Computed values

crystal & space group & case & method & remark & result & experiment \\
\hline
cubic inverse perovskite Ba3SnN & - & neutral nitrogen monovacancy (V_N), 40-atom cell & HSE06 & doubtful & density of states within about 0.4 eV of the Fermi level 0.845 states/eV per atom & - \\
Hg7STe6 & I-4m2, tetragonal & neutral mercury-on-tellurium antisite defect (Hg_Te) (site 3 of 3), 28-atom cell & r²SCAN & doubtful: the moment doesn't fit the electron count, so bands are partly filled on this k-mesh & net spin moment of the cell 0.815 μB; largest spin moment on one atom 0.053 μB & - \\
Sb2Se3 & - & sheet & HSE06 & - & ionization energy 5.37 eV & - \\
Ti-Rh compound TiRh3 & Pm-3m, cubic & - & mTASK & - & density of states within about 0.4 eV of the Fermi level 0.760 states/eV per atom & - \\
B2 ScPt & Pm-3m, cubic & - & GGA-PBEsol & - & calculated band gap 0.00 eV & band gap 0 eV (CsCl type, a metal, no gap) \\
CdClI & - & fluorine on the chlorine site (F_Cl) in a sheet, 1 in 12 & LDA & - & calculated widest gap near the Fermi level 2.831 eV; calculated gap between filled and empty levels 2.831 eV & - \\
beryllium cadmium selenide BeCdSe2 & Pmn21, orthorhombic & - & GGA-PBEsol & - & formation energy -0.63 eV per atom & - \\
In2SnS5 & P1 & - & HSE06 & - & lattice constant a 6.390 Å; lattice constant b 6.548 Å; lattice constant c 6.865 Å & - \\